{"compound": "the gas-phase reaction AlH(N(CH3)2)2 → AlH(N(CH3)2) + N(CH3)2", "method": "CCSD(T)//PBE0-D3(BJ)", "remark": "not checked against measurements", "reaction enthalpy at 298 K [kJ/mol]": 386.0}
{"compound": "gas-phase reaction CoCp2 + HF → CoCpF + CpH", "method": "r2SCAN-D4//PBE0-D3(BJ)", "remark": "not checked against measurements; a ground state's spin is unsure", "reaction enthalpy at 298 K [kJ/mol]": 93.0}
{"compound": "gas-phase reaction Zr(CH3)2Cp2 → ZrCp2 + C2H6", "method": "ωB97M-V//PBE0-D3(BJ)", "remark": "not checked against measurements", "reaction enthalpy at 298 K [kJ/mol]": 172.0}
{"compound": "gas-phase reaction Sn(OiPr)2 → SnH(OiPr) + Me2CO", "method": "ωB97M(2)//PBE0-D3(BJ)", "remark": "not checked against measurements", "reaction enthalpy at 298 K [kJ/mol]": 143.1}
{"compound": "gas-phase reaction Al(N(CH3)2)(C2H5)2 → Al(N(CH3)2)(C2H5)(CH2) + CH3", "method": "rev-vdW-DF2//PBE0-D3(BJ)", "remark": "not checked against measurements", "reaction enthalpy at 298 K [kJ/mol]": 336.4}
{"compound": "the gas-phase reaction GaH2(hmds) → GaH + SiMe3(NHSiMe3)", "system": "hmds: bis(trimethylsilyl)amido", "method": "PBE0-D3(BJ)", "remark": "not checked against measurements", "reaction enthalpy at 298 K [kJ/mol]": 114.3, "reaction entropy at 298 K and 1 bar [J/(mol K)]": 149}
{"compound": "gas-phase reaction Al(CH3CH(CH2)CH3)2(hfac) → AlH(CH3CH(CH2)CH3)(hfac) + CH3C(CH2)CH3", "system": "hfac: hexafluoroacetylacetonate", "method": "RPBE//PBE0-D3(BJ)", "remark": "not checked against measurements", "reaction enthalpy at 298 K [kJ/mol]": 57.2}
{"compound": "vapor-phase ligand metathesis of Ga(CH₃)₃ with BCl₃ giving Ga(CH₃)₂Cl and BCl₂CH₃", "method": "PW6B95-D3(BJ)//ωB97X-D3(BJ)", "remark": "not checked against measurements", "reaction enthalpy at 298 K [kJ/mol]": -92.4}
{"compound": "gas-phase reaction CH3CH(CH3)NC(CH3)NC(CH3)CH3 → CH3C(CH3)NC(CH3)N + CH3CHCH3", "method": "r2SCAN-D4//PBE0-D3(BJ)", "remark": "not checked against measurements", "reaction enthalpy at 298 K [kJ/mol]": 283.6}
{"compound": "gas-phase formation of Mo(NH₂NH)Cl₄ and HCl from MoCl₅ and N₂H₄ by protonolysis", "method": "r2SCAN-D4//ωB97X-D3(BJ)", "remark": "the same calculation in ωB97M-V missed its lab check on transition metals' reaction enthalpies", "reaction enthalpy at 298 K [kJ/mol]": -54.8}
{"compound": "gas-phase reaction Mo(NEtMe)6 → MoH(NEtMe)5 + MeN=CHMe", "method": "PBE0-D3(BJ)", "remark": "not checked against measurements", "reaction enthalpy at 298 K [kJ/mol]": 117.1, "reaction entropy at 298 K and 1 bar [J/(mol K)]": 223}
{"compound": "gas-phase reaction Si(CH3)3(NHSi(CH3)3) + Si(CH3)(OSiH3)3 → Si(CH3)4 + Si(CH3)3(NHSi(OSiH3)3)", "system": "second reactant: a molecular model of a methyl; surface modeled: a low-k organosilicate", "method": "PBE0-D3(BJ)//ωB97X-D3(BJ)", "remark": "not checked against measurements", "reaction enthalpy at 298 K [kJ/mol]": -12.1}
{"compound": "vapor-phase ligand metathesis of SiHCl₃ with SiH₂Cl₂ giving SiCl₄ and SiH₃Cl", "method": "ωB97M-V//ωB97X-D3(BJ)", "remark": "not checked against measurements", "reaction enthalpy at 298 K [kJ/mol]": 6.4, "Gibbs energy of reaction at 100 °C and 1 bar [kJ/mol]": 13.5, "Gibbs energy of reaction at 200 °C and 1 bar [kJ/mol]": 15.4, "Gibbs energy of reaction at 300 °C and 1 bar [kJ/mol]": 17.3, "Gibbs energy of reaction at 400 °C and 1 bar [kJ/mol]": 19.2}
{"compound": "gas-phase reaction SiI3OC(CH3)(CHC(CH3)(O)) → CH3CCC(CH3)O + SiI3OH", "method": "PBE0-D3(BJ)", "remark": "not checked against measurements", "reaction enthalpy at 298 K [kJ/mol]": 166.3, "reaction entropy at 298 K and 1 bar [J/(mol K)]": 229}
{"compound": "gas-phase reaction Ti(NEt2)4 + H2 → TiH(NEt2)3 + HNEt2", "method": "PBE0-D3(BJ)", "remark": "not checked against measurements", "reaction enthalpy at 298 K [kJ/mol]": 71.7, "reaction entropy at 298 K and 1 bar [J/(mol K)]": 70}
{"compound": "abstraction NiCl₂(g) + H(g) → NiCl(g) + HCl(g)", "method": "ωB97M-V//ωB97X-D3(BJ)", "remark": "this method missed its lab check on transition metals' reaction enthalpies", "reaction enthalpy at 298 K [kJ/mol]": -84.3, "Gibbs energy of reaction at 100 °C and 1 bar [kJ/mol]": -96.0, "Gibbs energy of reaction at 200 °C and 1 bar [kJ/mol]": -99.4, "Gibbs energy of reaction at 300 °C and 1 bar [kJ/mol]": -102.5, "Gibbs energy of reaction at 400 °C and 1 bar [kJ/mol]": -105.5}
{"compound": "gas-phase reaction CH3CH2OH + cyclo[OSiH2OSiH2OSiH2] → CH3CH2OSiH2OSiH2OSiH2OH", "system": "second reactant: a molecular model of a siloxane ring of three Si; surface modeled: silica", "method": "PBE0-D3(BJ)//ωB97X-D3(BJ)", "remark": "not checked against measurements", "reaction enthalpy at 298 K [kJ/mol]": -32.7}
{"compound": "gas-phase reaction cyclo[C(CH2CH3)(SiCl3)CHCHCHCH] → cyclo[C(SiCl3)CHCHCHCH] + C2H5", "method": "rev-vdW-DF2//PBE0-D3(BJ)", "reaction enthalpy at 298 K [kJ/mol]": 285.0}
{"compound": "gas-phase reaction WF6 + Si(O)(OSiH3)2 → W(OSiF(OSiH3)2)F5", "system": "second reactant: a molecular model of a silanone, which is an Si=O; surface modeled: silica", "method": "PW6B95-D3(BJ)//ωB97X-D3(BJ)", "remark": "not checked against measurements", "reaction enthalpy at 298 K [kJ/mol]": -349.9}
{"compound": "gas-phase reaction ZrEt4 + H2O → ZrEt3(OH) + C2H6", "method": "ωB97M-V//PBE0-D3(BJ)", "remark": "not checked against measurements", "reaction enthalpy at 298 K [kJ/mol]": -199.6, "Gibbs energy of reaction at 298 K and 1 bar [kJ/mol]": -198, "Gibbs energy of reaction at 500 K and 1 bar [kJ/mol]": -199, "Gibbs energy of reaction at 700 K and 1 bar [kJ/mol]": -201}
{"compound": "gas-phase reaction Sn(OtBu)4 + H2S → Sn(OtBu)3(SH) + tBuOH", "method": "ωB97M(2)//PBE0-D3(BJ)", "remark": "not checked against measurements", "reaction enthalpy at 298 K [kJ/mol]": -20.9}
{"compound": "the gas-phase oxidative addition RuCl4 + NH3 → RuH(NH2)Cl4", "method": "ωB97M-V//ωB97X-D3(BJ)", "remark": "this method missed its lab check on transition metals' reaction enthalpies; a ground state's spin is unsure; spin-contaminated; a species has a lower, rearranged form; a species is a high-lying triplet, not what would really form", "reaction enthalpy at 298 K [kJ/mol]": 184.0, "Gibbs energy of reaction at 100 °C and 1 bar [kJ/mol]": 232.9, "Gibbs energy of reaction at 200 °C and 1 bar [kJ/mol]": 245.2, "Gibbs energy of reaction at 300 °C and 1 bar [kJ/mol]": 257.0, "Gibbs energy of reaction at 400 °C and 1 bar [kJ/mol]": 268.4}
{"compound": "gas-phase abstraction TiCpCl3 + H → TiCpCl2 + HCl", "method": "ωB97M-V//ωB97X-D3(BJ)", "remark": "this method missed its lab check on transition metals' reaction enthalpies", "reaction enthalpy at 298 K [kJ/mol]": -105.8, "Gibbs energy of reaction at 100 °C and 1 bar [kJ/mol]": -121.6, "Gibbs energy of reaction at 200 °C and 1 bar [kJ/mol]": -125.3, "Gibbs energy of reaction at 300 °C and 1 bar [kJ/mol]": -128.7, "Gibbs energy of reaction at 400 °C and 1 bar [kJ/mol]": -131.8}
{"compound": "gas-phase reaction La(NEtMe)3 + H2O → La(NEtMe)2(OH) + HNEtMe", "method": "ωB97M-V//PBE0-D3(BJ)", "remark": "not checked against measurements", "reaction enthalpy at 298 K [kJ/mol]": -77.2, "Gibbs energy of reaction at 298 K and 1 bar [kJ/mol]": -91, "Gibbs energy of reaction at 500 K and 1 bar [kJ/mol]": -102, "Gibbs energy of reaction at 700 K and 1 bar [kJ/mol]": -113}